Calculated properties

r²SCAN+rVV10 run on amorphous-phase MgAl2O4, one N2 molecule, single-cell bottleneck, center-to-nearest-atom distance 1.59 Å in the pristine glass, closest approach 2.17 Å between N and Mg (remark: not checked against measurements; a learned potential made the glass; bonds of the glass change; what the saddle joins is unconfirmed; a lower path may be missing; the top is approximate, as no saddle converged) finished: energy barrier for permeation from the gas phase to the highest saddle point on the most favourable path through the glass = 3.79 eV, diffusion energy barrier ΔE_diff (top of the easiest pathway through the glass, with the lowest-energy site as zero) = 3.33 eV, ZPE-corrected minus uncorrected permeation barrier = 0.06 eV
r²SCAN+rVV10 run on amorphous-phase MgSiO3, one N2 molecule, at one cell's bottleneck, in a ring of 3 Mg, 3 Si and 6 O atoms, centred 1.86 Å from the nearest atom of the undisturbed glass, closest contact N to O 2.41 Å (remark: not checked against measurements; a learned potential made the glass; bonds of the glass change; one of the path's saddles is unconfirmed, so the barrier may be too low; a lower path may be missing) finished: energy barrier for permeation from the gas phase to the highest saddle point on the most favourable path through the glass = 3.52 eV, diffusion energy barrier ΔE_diff (top of the easiest pathway through the glass, with the lowest-energy site as zero) = 3.26 eV, ZPE-corrected minus uncorrected permeation barrier = 0.07 eV
PBE0-D3(BJ) on r²SCAN+rVV10 geometries run on amorphous-phase As2Se3, one CO2 molecule, single-cell bottleneck, center-to-nearest-atom distance 1.62 Å in the pristine glass, closest approach 3.04 Å between O and Se (remark: not checked against measurements; a learned potential made the glass) finished: energy barrier for permeation from the gas phase to the highest saddle point on the most favourable path through the glass = 0.20 eV, diffusion energy barrier ΔE_diff (top of the easiest pathway through the glass, with the lowest-energy site as zero) = 0.60 eV
r²SCAN+rVV10 run on amorphous-phase SnO2, one Ne atom, at one cell's bottleneck, in a ring of 5 Sn and 5 O atoms, centred 1.64 Å from the nearest atom of the undisturbed glass, closest contact Ne to O 2.19 Å (remark: not checked against measurements; a learned potential made the glass) finished: energy barrier for permeation from the gas phase to the highest saddle point on the most favourable path through the glass = 2.71 eV, diffusion energy barrier ΔE_diff (top of the easiest pathway through the glass, with the lowest-energy site as zero) = 2.23 eV, ZPE-corrected minus uncorrected permeation barrier = 0.05 eV
PBE0-D3(BJ) on r²SCAN+rVV10 geometries run on amorphous-phase GeS2, one Cl2 molecule (remark: not checked against measurements; a learned potential made the glass; for the intact gas, which may also react with the glass; in some cells the gas reacts beyond the saddle, or the barrier is only a lower bound for its path, or one of the path's saddles is unconfirmed, so the barrier may be too low) finished: permeation energy barrier ΔE_perm (top of the easiest pathway through the glass, with the free gas as zero), median value for 5 cells = 0.52 eV, median of ETS − E_min for diffusion over 5 cells (TS: highest point of the easiest path through the glass, min: lowest-energy site) = 1.13 eV
r²SCAN+rVV10 run on amorphous-phase In2O3, one H2 molecule (remark: not checked against measurements; a learned potential made the glass; for the intact gas, which may also react with the glass; in some cells a lower path may be missing, or the barrier is only a lower bound for its path) finished: permeation energy barrier ΔE_perm (top of the easiest pathway through the glass, with the free gas as zero), median value for 5 cells = 2.04 eV, permeation activation energy EP including zero-point energy (highest point of the easiest path across the glass, gas-phase reference, 5-cell median) = 2.20 eV, median of ETS − E_min for diffusion over 5 cells (TS: highest point of the easiest path through the glass, min: lowest-energy site) = 1.86 eV, migration energy Em including zero-point energy (highest point of the easiest path across the glass, relative to the most stable site, 5-cell median) = 1.90 eV
r²SCAN+rVV10 run on amorphous Sc2O3, one N2 molecule, at one cell's bottleneck, in a ring of 5 Sc and 5 O atoms, centred 1.63 Å from the nearest atom of the undisturbed glass, closest contact N to O 2.22 Å (remark: not checked against measurements; a learned potential made the glass; bonds of the glass change; for the intact gas, which may also react with the glass; a lower path may be missing) finished: energy barrier for permeation from the gas phase to the highest saddle point on the most favourable path through the glass = 4.59 eV, diffusion energy barrier ΔE_diff (top of the easiest pathway through the glass, with the lowest-energy site as zero) = 2.79 eV, ZPE-corrected minus uncorrected permeation barrier = 0.06 eV
PBE0-D3(BJ) on r²SCAN+rVV10 geometries run on amorphous-phase Ta2O5, one Ne atom, at one cell's bottleneck, in a ring of 5 Ta and 5 O atoms, centred 1.49 Å from the nearest atom of the undisturbed glass, closest contact Ne to O 2.24 Å (remark: not checked against measurements; a learned potential made the glass; bonds of the glass change; the barrier is only a lower bound for its path; the top is approximate, as no saddle converged) finished: energy barrier for permeation from the gas phase to the highest saddle point on the most favourable path through the glass = 1.86 eV, diffusion energy barrier ΔE_diff (top of the easiest pathway through the glass, with the lowest-energy site as zero) = 1.99 eV
rev-vdW-DF2 on r²SCAN+rVV10 geometries run on amorphous-phase Zr2Al2O7, one Ar atom, at one cell's bottleneck, in a ring of 4 Al, 1 Zr and 5 O atoms, centred 2.17 Å from the nearest atom of the undisturbed glass, closest contact Ar to O 2.39 Å (remark: not checked against measurements; a learned potential made the glass; bonds of the glass change; a lower path may be missing) finished: energy barrier for permeation from the gas phase to the highest saddle point on the most favourable path through the glass = 5.31 eV, diffusion energy barrier ΔE_diff (top of the easiest pathway through the glass, with the lowest-energy site as zero) = 4.07 eV
r²SCAN on r²SCAN+rVV10 geometries run on amorphous TiSi2O6, one triplet O2 molecule (remark: not checked against measurements; a learned potential made the glass; the search can miss sites where the gas takes an electron or reacts) finished: permeation energy barrier ΔE_perm (top of the easiest pathway through the glass, with the free gas as zero), median value for 5 cells = 0.95 eV, median of ETS − E_min for diffusion over 5 cells (TS: highest point of the easiest path through the glass, min: lowest-energy site) = 1.01 eV
r²SCAN+rVV10 run on x = 1.5 composition of a-SiOₓ modeled by Si44O66, one Ar atom, at one cell's bottleneck, in a ring of 7 Si and 5 O atoms, centred 2.28 Å from the nearest atom of the undisturbed glass, closest contact Ar to O 2.66 Å (remark: not checked against measurements; the glass is a bond-switching model; the top is approximate, as no saddle converged) finished: energy barrier for permeation from the gas phase to the highest saddle point on the most favourable path through the glass = 1.26 eV, diffusion energy barrier ΔE_diff (top of the easiest pathway through the glass, with the lowest-energy site as zero) = 1.52 eV, ZPE-corrected minus uncorrected permeation barrier = 0.03 eV
r²SCAN+rVV10 run on amorphous-phase TiO2, one H2O molecule, at one cell's bottleneck, in a ring of 7 Ti and 7 O atoms, centred 1.6 Å from the nearest atom of the undisturbed glass, closest contact H to O 1.48 Å (remark: not checked against measurements; a learned potential made the glass; bonds of the glass change; for the intact gas, which may also react with the glass; a lower path may be missing) finished: energy barrier for permeation from the gas phase to the highest saddle point on the most favourable path through the glass = 1.54 eV, diffusion energy barrier ΔE_diff (top of the easiest pathway through the glass, with the lowest-energy site as zero) = 2.26 eV, ZPE-corrected minus uncorrected permeation barrier = 0.11 eV
PBE0-D3(BJ) on r²SCAN+rVV10 geometries run on amorphous-phase GeSe2, one Xe atom, single-cell bottleneck, center-to-nearest-atom distance 2.17 Å in the pristine glass, closest approach 3.50 Å between Xe and Se (remark: not checked against measurements; a learned potential made the glass; the top is approximate, as no saddle converged) finished: energy barrier for permeation from the gas phase to the highest saddle point on the most favourable path through the glass = 0.81 eV, diffusion energy barrier ΔE_diff (top of the easiest pathway through the glass, with the lowest-energy site as zero) = 1.21 eV
r²SCAN+rVV10 run on a-Si:H with C_H = 10 at.% (simulation cell: H12Si108), one Kr atom, at one cell's bottleneck, in a ring of 8 Si atoms, centred 2.17 Å from the nearest atom of the undisturbed glass, closest contact Kr to Si 2.82 Å (remark: not checked against measurements; a learned potential made the glass; bonds of the glass change; a lower path may be missing) finished: energy barrier for permeation from the gas phase to the highest saddle point on the most favourable path through the glass = 5.50 eV, diffusion energy barrier ΔE_diff (top of the easiest pathway through the glass, with the lowest-energy site as zero) = 5.61 eV, ZPE-corrected minus uncorrected permeation barrier = 0.02 eV
r²SCAN+rVV10 run on a-SiCN:H with 21 at.% H (modeled as Si46N32C26H28), one Xe atom, at one cell's bottleneck, in a ring of 10 Si, 6 C and 4 N atoms, centred 1.83 Å from the nearest atom of the undisturbed glass, closest contact Xe to H 2.49 Å (remark: not checked against measurements; the glass is a bond-switching model) finished: energy barrier for permeation from the gas phase to the highest saddle point on the most favourable path through the glass = 1.62 eV, ZPE-corrected minus uncorrected permeation barrier = 0.01 eV
r²SCAN+rVV10 run on organosilicate glass (SiCOH) with CH3/Si = 1 (Si22C22O33H66 model), one NO molecule, single-cell bottleneck, center-to-nearest-atom distance 1.68 Å in the pristine glass, closest approach 2.50 Å between O and H (remark: not checked against measurements; the glass is a bond-switching model; the search can miss sites where the gas takes an electron or reacts; what the saddle joins is unconfirmed; one of the path's saddles is unconfirmed, so the barrier may be too low; a lower path may be missing; the top is approximate, as no saddle converged) finished: energy barrier for permeation from the gas phase to the highest saddle point on the most favourable path through the glass = 0.04 eV, diffusion energy barrier ΔE_diff (top of the easiest pathway through the glass, with the lowest-energy site as zero) = 0.35 eV, ZPE-corrected minus uncorrected permeation barrier = 0.03 eV
r²SCAN on r²SCAN+rVV10 geometries run on Si36F8O68 model of FSG (SiOF) containing 7 atom % F, one Kr atom, at one cell's bottleneck, in a ring of 10 Si and 10 O atoms, centred 1.65 Å from the nearest atom of the undisturbed glass, closest contact Kr to F 2.71 Å (remark: not checked against measurements; the glass is a bond-switching model) finished: energy barrier for permeation from the gas phase to the highest saddle point on the most favourable path through the glass = 1.62 eV, diffusion energy barrier ΔE_diff (top of the easiest pathway through the glass, with the lowest-energy site as zero) = 1.67 eV
r²SCAN+rVV10 run on amorphous-phase CaMgSi2O6, one triplet O2 molecule, at one cell's bottleneck, in a ring of 2 Ca, 4 Si and 6 O atoms, centred 1.47 Å from the nearest atom of the undisturbed glass, closest contact O to O 2.34 Å (remark: not checked against measurements; a learned potential made the glass; bonds of the glass change; the search can miss sites where the gas takes an electron or reacts) finished: energy barrier for permeation from the gas phase to the highest saddle point on the most favourable path through the glass = 1.51 eV, diffusion energy barrier ΔE_diff (top of the easiest pathway through the glass, with the lowest-energy site as zero) = 1.28 eV, ZPE-corrected minus uncorrected permeation barrier = 0.04 eV
r²SCAN on r²SCAN+rVV10 geometries run on amorphous-phase LaAlO3, one Kr atom (remark: not checked against measurements; a learned potential made the glass; in some cells a lower path may be missing, or what the saddle joins is unconfirmed, or the barrier is only a lower bound for its path) finished: permeation energy barrier ΔE_perm (top of the easiest pathway through the glass, with the free gas as zero), median value for 5 cells = 4.83 eV
r²SCAN+rVV10 run on amorphous-phase Ga2O3, one Ar atom (remark: not checked against measurements; a learned potential made the glass; in some cells a lower path may be missing, or the top is approximate, as no saddle converged, or one of the path's saddles is unconfirmed, so the barrier may be too low, or what the saddle joins is unconfirmed) finished: permeation energy barrier ΔE_perm (top of the easiest pathway through the glass, with the free gas as zero), median value for 5 cells = 4.06 eV, permeation activation energy EP including zero-point energy (highest point of the easiest path across the glass, gas-phase reference, 5-cell median) = 4.09 eV, median of ETS − E_min for diffusion over 5 cells (TS: highest point of the easiest path through the glass, min: lowest-energy site) = 3.27 eV, migration energy Em including zero-point energy (highest point of the easiest path across the glass, relative to the most stable site, 5-cell median) = 3.27 eV
rev-vdW-DF2 on r²SCAN+rVV10 geometries run on amorphous-phase GeO2, one N2 molecule, at one cell's bottleneck, in a ring of 7 Ge and 7 O atoms, centred 2.2 Å from the nearest atom of the undisturbed glass, closest contact N to O 2.55 Å (remark: not checked against measurements; a learned potential made the glass) finished: energy barrier for permeation from the gas phase to the highest saddle point on the most favourable path through the glass = 0.75 eV, diffusion energy barrier ΔE_diff (top of the easiest pathway through the glass, with the lowest-energy site as zero) = 0.94 eV
r²SCAN+rVV10 run on amorphous-phase Y2Si2O7, one H2 molecule, at one cell's bottleneck, in a ring of 3 Y, 3 Si and 6 O atoms, centred 1.97 Å from the nearest atom of the undisturbed glass, closest contact H to O 1.90 Å (remark: not checked against measurements; a learned potential made the glass) finished: energy barrier for permeation from the gas phase to the highest saddle point on the most favourable path through the glass = 0.86 eV, diffusion energy barrier ΔE_diff (top of the easiest pathway through the glass, with the lowest-energy site as zero) = 0.98 eV, ZPE-corrected minus uncorrected permeation barrier = 0.16 eV
rev-vdW-DF2 on r²SCAN+rVV10 geometries run on amorphous-phase WO3, one H2 molecule, single-cell bottleneck, center-to-nearest-atom distance 3.17 Å in the pristine glass, closest approach 3.09 Å between H and O (remark: not checked against measurements; a learned potential made the glass; its cells are open ones, with large voids; a lower path may be missing; the top is approximate, as no saddle converged) finished: energy barrier for permeation from the gas phase to the highest saddle point on the most favourable path through the glass = -0.06 eV, diffusion energy barrier ΔE_diff (top of the easiest pathway through the glass, with the lowest-energy site as zero) = 0.04 eV
rev-vdW-DF2 on r²SCAN+rVV10 geometries run on amorphous-phase GeSe, one Ar atom (remark: not checked against measurements; a learned potential made the glass; in some cells the top is approximate, as no saddle converged, or what the saddle joins is unconfirmed, or the barrier is only a lower bound for its path, or a lower path may be missing) finished: permeation energy barrier ΔE_perm (top of the easiest pathway through the glass, with the free gas as zero), median value for 5 cells = 1.42 eV, median of ETS − E_min for diffusion over 5 cells (TS: highest point of the easiest path through the glass, min: lowest-energy site) = 1.35 eV
r²SCAN+rVV10 run on amorphous-phase InGaZnO4, one Kr atom, single-cell bottleneck, center-to-nearest-atom distance 1.64 Å in the pristine glass, closest approach 2.60 Å between Kr and Zn (remark: not checked against measurements; a learned potential made the glass; bonds of the glass change; the gas only turns or shifts at the saddle; one of the path's saddles is unconfirmed, so the barrier may be too low; a lower path may be missing) finished: energy barrier for permeation from the gas phase to the highest saddle point on the most favourable path through the glass = 4.93 eV, diffusion energy barrier ΔE_diff (top of the easiest pathway through the glass, with the lowest-energy site as zero) = 3.90 eV, ZPE-corrected minus uncorrected permeation barrier = 0.02 eV
PBE0-D3(BJ) on r²SCAN+rVV10 geometries run on silicon-rich hydrogenated amorphous silicon nitride (SiN:H) with 13% H (modelled as Si52N56H16), one NH3 molecule, at one cell's bottleneck, centred 1.57 Å from the nearest atom of the undisturbed glass, closest contact H to H 1.31 Å (remark: not checked against measurements; the glass is a bond-switching model; bonds of the glass change; for the intact gas, which may also react with the glass; the gas only turns or shifts at the saddle; a lower path may be missing) finished: energy barrier for permeation from the gas phase to the highest saddle point on the most favourable path through the glass = 2.91 eV, diffusion energy barrier ΔE_diff (top of the easiest pathway through the glass, with the lowest-energy site as zero) = 3.90 eV
r²SCAN on r²SCAN+rVV10 geometries run on amorphous-phase Na2Si2O5, one N2 molecule, at one cell's bottleneck, in a ring of 4 Na, 3 Si and 7 O atoms, centred 1.28 Å from the nearest atom of the undisturbed glass, closest contact N to Na 2.48 Å (remark: not checked against measurements; a learned potential made the glass; bonds of the glass change; a lower path may be missing) finished: energy barrier for permeation from the gas phase to the highest saddle point on the most favourable path through the glass = 1.69 eV, diffusion energy barrier ΔE_diff (top of the easiest pathway through the glass, with the lowest-energy site as zero) = 1.48 eV
r²SCAN+rVV10 run on x = 1.75 composition of a-SiOₓ modeled by Si40O70, one N2 molecule, at one cell's bottleneck, in a ring of 7 Si and 6 O atoms, centred 2.38 Å from the nearest atom of the undisturbed glass, closest contact N to O 2.63 Å (remark: not checked against measurements; the glass is a bond-switching model) finished: energy barrier for permeation from the gas phase to the highest saddle point on the most favourable path through the glass = 0.45 eV, diffusion energy barrier ΔE_diff (top of the easiest pathway through the glass, with the lowest-energy site as zero) = 0.74 eV, ZPE-corrected minus uncorrected permeation barrier = 0.05 eV